The (100) face of Tl4HgS2 in #2 (d_slab = 11.6 Å) was studied in DFT (PBEsol), where its ionisation energy equals 4.43 eV.
Within DFT (r2SCAN), the (100) surface of SnO2 in Pnma (9.2 Å film) is found to have an ionisation energy of 7.23 eV. As measured, SnO2 (P42/mnm) has an ionisation energy of 8.6 eV.
The (010) face of ordered In0.5Al0.5Se in #9 (d_slab = 4.3 Å) was studied in DFT (PBEsol), where its ionisation energy equals 5.09 eV.
Within mBEEF, the (11-20) face of Zn2CdSTe2 in #156 (d_slab = 6.4 Å) is found to have an ionisation energy of 5.86 eV.
Within DFT (PBEsol), the (11-20) face of ordered BaS0.25Se0.75 in #166 (d_slab = 6.9 Å) is found to have an ionisation energy of 3.55 eV.
The (101) face of InLaOSe2 in #129 (d_slab = 7.8 Å) was studied in HSEsol, where its ionisation energy equals 4.75 eV.
Within hybrid DFT (HSE06), the (010) face of TaLaN2O in #11 (d_slab = 5.8 Å) is found to have an ionisation energy of 4.73 eV.
The (11-20) face of AlHgSCl in #156 (d_slab = 9.1 Å) was studied in DFT (r2SCAN), where its ionisation energy equals 5.44 eV.
The (001) surface of In2S2Se in C2/c (11.9 Å film) was studied in DFT-LDA, where its ionisation energy equals 6.37 eV.
The (001) face of TiZrMgO5 in #12 (d_slab = 10.2 Å) was studied in LAK, where its ionisation energy equals 6.07 eV.
Within hybrid DFT (HSE06), the (11-20) face of ordered ScP0.5As0.5 in #194 (d_slab = 3.8 Å) (remark: doubtful: this k-mesh is coarse for a metal) is found to have an ionisation energy of 6.04 eV.
The (11-20) face of barium metastannate (BaSnO3) in #148 (d_slab = 11.4 Å) was studied in rMS-RPBEl, where its ionisation energy equals 5.39 eV. When BaSnO3 (Pm-3m) is measured, the ionisation energy is 7.01 eV.
The (001) surface of cotunnite-type MnF2 in Pnma (10.3 Å film) was studied in DFT (r2SCAN) (remark: not the ground state), where its ionisation energy equals 5.83 eV.
Within TM, the (100) face of PtCs4O4 in #87 (d_slab = 8.5 Å) is found to have an ionisation energy of 1.83 eV.
The (010) surface of SrS3 in Aea2 (16.1 Å film) was studied in hybrid DFT (HSE06), where its ionisation energy equals 5.57 eV.
Within DFT (r2SCAN), the (010) surface of MgCd2S3 in Cmc21 (7.1 Å film) is found to have an ionisation energy of 6.41 eV.
Within DFT-LDA, a freestanding sheet of BiSb3Se4Te2 in #8 (thickness 1 layer) is found to have an ionisation energy of 5.74 eV.
The (11-20) face of WPtSrO6 in #149 (d_slab = 5.2 Å) was studied in SCAN+rVV10 (remark: doubtful: a missing or small moment may come from starting with too little spin, or none), where its ionisation energy equals 6.01 eV.
Within DFT (r2SCAN), the (11-20) face of BiAlS2 in #166 (d_slab = 10.5 Å) is found to have an ionisation energy of 5.08 eV.
The (100) face of NaRbO in #129 (d_slab = 6.1 Å) was studied in HLE17, where its ionisation energy equals 2.91 eV.
Within DFT (r2SCAN), a neutral Te vacancy (site 3 of 5) in a sheet of Bi2Sb2STe5 (20-atom cell) (remark: doubtful) is found to have an ionisation energy of 4.97 eV.
Within hybrid DFT (HSE06), the (010) face of ordered Mg0.5Zn0.5S in #26 (d_slab = 20.3 Å) is found to have an ionisation energy of 6.75 eV.
Within DFT-LDA, the (11-20) face of ScKS2 in #166 (d_slab = 7.6 Å) is found to have an ionisation energy of 4.83 eV.
Within HSE03, a (110) film of CdO (about 11 Å thick, with Mg for the outermost Cd) is found to have an ionisation energy of 5.62 eV.
Within DFT (r2SCAN), a slab cut parallel to the (010) plane of LaAcS4 (~8 Å thick, indexed on the ordered crystal's axes, outermost Ac replaced by Lu) is found to have an ionisation energy of 4.85 eV.
The (0001) face of LuYO3 in #148 (d_slab = 14.9 Å) was studied in DFT (r2SCAN), where its ionisation energy equals 3.43 eV.
Within DFT-LDA, the (11-20) face of Zn4HgS2Te3 in #160 (d_slab = 8.3 Å) is found to have an ionisation energy of 5.39 eV.
A neutral chlorine monovacancy in a sheet of CaOCl (24 atoms/cell) was studied in DFT (PBEsol) (remark: doubtful), where its ionisation energy equals 6.47 eV.
Within DFT (r2SCAN), Al substituting for Ge in a sheet of GeS (1 in 16) (remark: doubtful) is found to have an ionisation energy of 5.01 eV.
The (11-20) face of ordered In0.5Al0.5As in #156 (d_slab = 16.6 Å) was studied in rVV10, where its ionisation energy equals 5.07 eV.
Within TM, the (010) face of TmSeO3Cl in #62 (d_slab = 6.9 Å) is found to have an ionisation energy of 7.08 eV.
Within PBEsol+D3(BJ), the (111) face of antifluorite dimagnesium germanide (d_slab = 7.4 Å) is found to have an ionisation energy of 3.41 eV.